DFT results

Calculations on Re on the Nb site in ferroelectric LiNbO3 with HSE06 (remark: spin-orbit coupling matters here, and is left out; less sure for a partly filled d or f shell; the host's gap is unsure) yield a transition level above valence band (+2/+1) of 3.00 eV and a transition level below conduction band (+2/+1) of 2.13 eV.